| compound | symmetry | theory | result | experiment |
|---|---|---|---|---|
| tetragonal Sm-Pd-In compound Sm2Pd2In | P4/mbm, no. 127 | DFT (r2SCAN) | electron-phonon interaction constant λ_el-ph 0.48; relative contribution of the three lowest phonon branches to λ 21 %; critical temperature for superconductivity with the 4f electrons treated as nonmagnetic 0.58 K; superconducting critical temperature T_c in anisotropic theory with 4f magnetism ignored 0.71 K; T_c (McMillan, no 4f moments) 0.66 K; superconducting transition temperature from the Allen–Dynes equation without 4f moments 0.67 K | - |
| orthorhombic Pd-Al compound Pd5Al3 | Pbam, no. 55 | DFT (r2SCAN) | electron-phonon interaction constant λ_el-ph 0.27; relative contribution of the three lowest phonon branches to λ 21 %; superconducting T_c 0.00 K; T_c (anisotropic) 0.00 K; Sommerfeld constant γ including the electron-phonon factor (1 + λ) 8.3 mJ/(K² mol of formula units); electronic density of states N(E_F) for both spin directions 0.35 per eV per atom | - |
| SmAu2Si2 | I4/mmm | DFT (r2SCAN) | electron-phonon interaction constant λ_el-ph 0.36; relative contribution of the three lowest phonon branches to λ 26 %; critical temperature for superconductivity with the 4f electrons treated as nonmagnetic 0.00 K; superconducting critical temperature T_c in anisotropic theory with 4f magnetism ignored 0.00 K; Sommerfeld constant γ including the electron-phonon factor (1 + λ) 3.8 mJ/(K² mol of formula units); electronic density of states N(E_F) for both spin directions 0.24 per eV per atom | - |
| tetragonal lanthanum rhodium silicide LaRh2Si2 | I4/mmm, no. 139 | DFT (r2SCAN) | electron-phonon interaction constant λ_el-ph 0.43; relative contribution of the three lowest phonon branches to λ 32 %; superconducting T_c 0.58 K; T_c (anisotropic) 0.94 K; McMillan T_c 0.69 K; T_c^AD 0.71 K | - |
| hexagonal scandium nickel silicide Sc2Ni3Si | P63/mmc, no. 194 | DFT (r2SCAN) | electron-phonon interaction constant λ_el-ph 0.21; relative contribution of the three lowest phonon branches to λ 13 %; superconducting T_c 0.00 K; T_c (anisotropic) 0.00 K; Sommerfeld constant γ including the electron-phonon factor (1 + λ) 7.3 mJ/(K² mol of formula units); electronic density of states N(E_F) for both spin directions 0.43 per eV per atom | - |
| hexagonal Zr-Cu-Bi compound Zr5CuBi3 | P63/mcm, no. 193 | DFT (r2SCAN) | electron-phonon interaction constant λ_el-ph 0.32; relative contribution of the three lowest phonon branches to λ 14 %; superconducting T_c 0.00 K; T_c (anisotropic) 0.00 K; Sommerfeld constant γ including the electron-phonon factor (1 + λ) 13 mJ/(K² mol of formula units); electronic density of states N(E_F) for both spin directions 0.46 per eV per atom | - |
| orthorhombic yttrium ruthenium silicide Y3Ru4Si12 | Cmce, no. 64 | DFT-PBEsol | electron-phonon interaction constant λ_el-ph 0.49; relative contribution of the three lowest phonon branches to λ 2 %; superconducting T_c 1.5 K; T_c (anisotropic) 1.6 K; McMillan T_c 1.7 K; T_c^AD 1.7 K | - |
| Ti6CN2 | P42/mnm | DFT (r2SCAN) | electron-phonon interaction constant λ_el-ph 0.32; relative contribution of the three lowest phonon branches to λ 7 %; superconducting T_c 0.00 K; T_c (anisotropic) 0.12 K; Sommerfeld constant γ including the electron-phonon factor (1 + λ) 14 mJ/(K² mol of formula units); electronic density of states N(E_F) for both spin directions 0.49 per eV per atom | - |
| tetragonal Th-Pd compound Th2Pd | I4/mcm, no. 140 | PBEsol+SOC | electron-phonon interaction constant λ_el-ph 0.66; relative contribution of the three lowest phonon branches to λ 25 %; superconducting T_c 2.0 K; T_c (anisotropic) 2.1 K; McMillan T_c 2.2 K; T_c^AD 2.3 K | superconducting temperature 0.85 K (C16) |
| TaNb2Mo3 | P4/mmm | DFT (r2SCAN) | electron-phonon interaction constant λ_el-ph 0.28; relative contribution of the three lowest phonon branches to λ 21 %; superconducting T_c 0.00 K; T_c (anisotropic) 0.00 K; Sommerfeld constant γ including the electron-phonon factor (1 + λ) 10 mJ/(K² mol of formula units); electronic density of states N(E_F) for both spin directions 0.55 per eV per atom | - |
| orthorhombic terbium nickel silicide TbNi4Si | Cmmm, no. 65 | DFT (r2SCAN) | electron-phonon interaction constant λ_el-ph 0.27; relative contribution of the three lowest phonon branches to λ 19 %; critical temperature for superconductivity with the 4f electrons treated as nonmagnetic 0.00 K; superconducting critical temperature T_c in anisotropic theory with 4f magnetism ignored 0.00 K; Sommerfeld constant γ including the electron-phonon factor (1 + λ) 11 mJ/(K² mol of formula units); electronic density of states N(E_F) for both spin directions 0.58 per eV per atom | - |
| Zr5SiSb3 | P63/mcm | DFT (r2SCAN) | electron-phonon interaction constant λ_el-ph 0.35; relative contribution of the three lowest phonon branches to λ 8 %; superconducting T_c 0.00 K; T_c (anisotropic) 0.12 K; Sommerfeld constant γ including the electron-phonon factor (1 + λ) 12 mJ/(K² mol of formula units); electronic density of states N(E_F) for both spin directions 0.43 per eV per atom | - |